Simulation summary

TASK run on Mg2ZnO3 (I4/mmm) finished: calculated bandgap = 4.18 eV
PBEsol run on NbTe (P-6m2) finished: calculated bandgap = 0.00 eV
HSE06 run on ordered Cd0.4Zn0.6S0.4Te0.6 (R3m) finished: calculated bandgap = 0.95 eV
sX-LDA run on ordered TiSiTe0.5Se0.5 (P4mm) finished: calculated bandgap = 0.00 eV
HSE06 run on Ta2Nb2CN (P3m1), +2% biaxial strain in the (11-20) plane finished: calculated bandgap = 0.00 eV
LDA run on ordered GaP0.4As0.2Sb0.4 (R3m), in the In5P2AsSb2 lattice finished: calculated bandgap = 0.00 eV
GW (G0W0 from PBE) run on NiGe2 (Fm-3m) finished: calculated bandgap = 0.00 eV
HSE06 run on CaTi2O4 (Cmcm) (remark: doubtful) finished: calculated bandgap = 0.60 eV
r2SCAN+rVV10 run on ZrSn3S8 (R-3m) finished: calculated bandgap = 0.79 eV
r2SCAN+rVV10 run on ZrPtS2Se2 (C2/m) finished: calculated bandgap = 0.28 eV
MS2 run on ZrRu2Ge (Fm-3m), in the TiRu2Ge lattice finished: calculated bandgap = 0.41 eV
PBEsol run on CdAlSbTe (R3m), in the ZnAlSbTe lattice finished: calculated bandgap = 1.41 eV